Calculated properties

crystal; space group; case; method; remark; result
the reaction TiCp2* + H* → Ti(Cp)* + CpH* on Si/Ti-terminated Ti5Si3(0001); -; -; RPBE//rev-vdW-DF2; "this method puts whole depositions too far uphill; the program warned about an electronic state"; ΔE_rxn (species adsorbed separately) 0.51 eV
α-cristobalite SiO2 (101) bearing 2.4 Me3SiO groups/nm² and 2.4 OH/nm²; -; reaction O-H* + AlMe3 → O-AlMe2* + CH4 (first ligand exchange), calculated in a cell of 1.63 square nanometers; RPBE//r²SCAN+rVV10; not checked against measurements; "E_ads before reaction (negative = bound) 0.96 eV; reaction energy from separated reactants to separated products -1.14 eV; pre-desorption reaction energy E_rxn (vs. separated reactants) -0.20 eV"
β-N4Si3; -; pair made of C incorporated on the N sublattice and Si on the N site, most stable geometry for each charge state; r2SCAN; "the pair may not be bound; not checked against measurements"; "lowest eigenvalue of the elastic dipole tensor in charge state -2, with the Fermi level at the VBM (positive for lattice expansion) 5.7 eV; intermediate principal double-force moment of the defect (elastic dipole, positive = expansive), charge -2, Fermi level at the top of the valence band 31.8 eV; elastic dipole tensor, max. principal value (q = -2, EF at VBM, > 0 for expansion) 39.6 eV"
cubic C; Fd-3m, #227; pair made of a substitutional Mg atom and a single vacancy, charge -2, spin 1, about D3d symmetry, nucleus: C with 3 C at 1.50 Å and 1 Mg at 2.07 Å, with the most spin, mean of 6 alike; PBEsol on HSE06 geometries; -; "isotropic ¹³C hyperfine coupling constant 37.8 MHz; dipolar part of the ¹³C hyperfine interaction, (A∥ − A_iso)/2 13.0 MHz; spin density integrated over the atom's Voronoi cell 0.230 electrons"
AsGa; -; pair made of Sn incorporated on the Ga sublattice and a Ga monovacancy, charge 0, spin 1, about Cs symmetry, nucleus: As with 4 Ga at 2.45 to 2.48 Å, 6.84 Å from the atom with the most spin, mean of 2 alike; HSE06; "probably depends on the cell's size; the isotropic part lacks core polarization; in a test radical the isotropic part was over 25% off the all-electron value"; "isotropic part of the ⁷⁵As hyperfine interaction 6.43 MHz; axial component T of the As-75 hyperfine tensor (A∥ = a_iso + 2T) 8.72 MHz"
adsorbate-free Rh(111); -; "O atom (in C5H7CuO2; bonded to C and Cu; one of 2 alike) of the adsorbed product of the step Cu(acac)2 → Cu(acac)* + acac*, adsorbed at a surface density of 1.01 × 10¹⁴ per cm²"; RPBE ΔSCF on r²SCAN+rVV10 geometries; "its lab check passed, but had no case like this; the product may have lower forms"; EB(O 1s) (EF = 0, calibrated to one experimental line) 530.82 eV
tetragonal HfO4Si; I41/amd, #141; pair made of P incorporated on the Si sublattice and Ti incorporated on the Hf sublattice, charge -2, spin 1/2, about C1 symmetry, nucleus: Hf with 8 O at 2.10 to 2.30 Å, 3.65 Å from the atom with the most spin; HSE06; "hardly checked against measurements for such a metal; the isotropic part lacks core polarization"; "smallest-magnitude principal value of the ¹⁷⁷Hf hyperfine tensor 4.82 MHz; ¹⁷⁷Hf A-tensor eigenvalue of intermediate magnitude 4.90 MHz; ¹⁷⁷Hf A-tensor eigenvalue of largest magnitude 5.97 MHz"
sapphire (Al2O3); -; Au in an interstitial position, charge 0, spin 1/2, about C1 symmetry, nucleus: O with 3 Al at 1.82 to 1.95 Å and 1 Au at 2.23 Å, 2.23 Å from the atom with the most spin; HSE06; this charge is never the stable one; "isotropic part of the ¹⁷O hyperfine tensor -106 MHz; axial component of the ¹⁷O hyperfine tensor, (A∥ − A_iso)/2 -25.0 MHz; oxygen-17 quadrupole coupling constant (QCC) 1.75 MHz; η 0.63; spin density integrated over the atom's Voronoi cell 0.145 electrons; s-projected spin magnetization within the atom's PAW sphere 0.012 electrons"